reaction MoCp(CO)2(NO)* → Mo(cyclo[CCHCHCHCH])(CO)2(NO)* + H* on Mo(110) precovered with 1.7 (Cp) per nm², in-plane cell area 1.75 nm²; harmonic transition-state theory on optB88-vdW//rev-vdW-DF2 (remark: the same calculation in rev-vdW-DF2 missed its lab check on clean surfaces' barriers; the barrier may be too high, as the path starts above the reactants' lowest state; may be too fast, as any rise to the separated fragments isn't counted); log10 of the probability of reaction per impinging gas molecule at 300 °C, provided the layer does not block it 0.0
adsorbed CH4 on hydroxylated anatase-TiO2(001), 4.7 terminal OH/nm², molecularly adsorbed at 0.78 per nm²; r2SCAN+rVV10 (remark: the real surface's reconstruction is left out); shortest adsorbate-surface C(ads)···H(surf) contact (non-bonded) 2.32 Å; largest change in d(C–H) from the free to the adsorbed molecule 0.003 Å
4H-silicon carbide, carbon vacancies, 4H structure at 300 K, h site of the C sublattice, defect charge +2, 1 × 10^20 defects per cm³, scattering by free carriers omitted, single-mode RTA; PBEsol (partly with r2SCAN force constants) + T-matrix and Boltzmann transport (remark: the same calculation in r2SCAN missed its lab check on dopants that give free carriers; the defect's scattering is probably a little low; from a small supercell, whose images affect the defect strongly; a lower structure may have been missed; this charge state may not be the stable one); phonon frequency at 50% cumulative lattice thermal conductivity 2.6 THz; phonon MFP at 50% thermal conductivity accumulation 1600 nm
HNMe2 adsorbed on amorphous Si3N4 with 4.3 NH2 and 4.3 NH per nm², molecularly adsorbed at 0.86 per nm²; r2SCAN+rVV10 (remark: not checked against measurements; one small patch, and a learned potential made the glass; the surface is metastable, as it has a lower form); adsorption energy (negative if bound) -0.81 eV